Simulation summary

| Formula | Symmetry | Case | Functional | Remark | Surface energy [J/m2] | measured |
|---|---|---|---|---|---|---|
| orthorhombic CdZn₄SSe₄(100) slab | Imm2 | 6.1 Å film | PBE+D3 | doubtful: it includes the strain energy of another functional's geometry | 0.62 | - |
| monoclinic SnGeSb₂Se₂Te₃(010) slab | Cm | 8.9 Å film | MACE-MPA-0 (machine-learned potential) | - | 0.14 | - |
| cubic FeCo₃(111) slab | Pm3̄m | 4.0 Å film | vdW-DF-cx | doubtful: it includes the strain energy of another functional's geometry | 2.95 | - |
| rhombohedral Bi(0001) slab | R3̄m | 7.7 Å film | PET-MAD-S 1.6 (machine-learned potential) | - | 0.16 | Bi (phase not stated): mean surface energy 0.55 J/m² (523 K) |
| rhombohedral Ga₃Al₂As₅(112̄0) slab | R3m | 4.0 Å film | GGA-PBEsol | - | 0.60 | - |
| tetragonal Ti₂Cu(001) slab | I4/mmm | 21.2 Å film | GGA-PBEsol | - | 2.77 | - |
| SiGeO4 | Cmmm | (010) surface, 9.3 Å film | rigid-ion Morse (force field) | - | 1.95 | - |
| wurtzite InN(112̄0) slab | - | 7.2 Å film | PBE+D3(BJ) | doubtful: it includes the strain energy of another functional's geometry | 1.52 | - |
| tetragonal YOF(100) slab | - | 5.7 Å film | LDA | doubtful: it includes the strain energy of another functional's geometry | 1.34 | - |
| YScN2 | P4/mmm | (110) surface, 7.1 Å film | GGA-PBE | - | 0.96 | - |
| orthorhombic BeZn₂S₂Te(010) slab | Imm2 | 3.9 Å film | r²SCAN | - | 0.35 | - |
| CuBiS2 | Pnma | (100) surface, 12.3 Å film | PET-OMat-S (machine-learned potential) | - | 0.33 | - |
| orthorhombic Ga₅P₄As(100) slab | Imm2 | 3.9 Å film | r²SCAN | doubtful: it includes the strain energy of another functional's geometry | 0.67 | - |
| tetragonal SnSb(100) slab | I4̄m2 | 14.9 Å film | r²SCAN | doubtful: it includes the strain energy of another functional's geometry | 0.33 | - |
| tetragonal PaBr₄(101) slab | I4₁/amd | 11.8 Å film | GGA-PBEsol | doubtful: the cells may differ in a second way, such as a distortion that only some of them made, so their differences needn't come from the stated change | 0.04 | - |
| MnP-type PtSi(001) slab | - | 12.0 Å film | PW91 | - | 1.53 | - |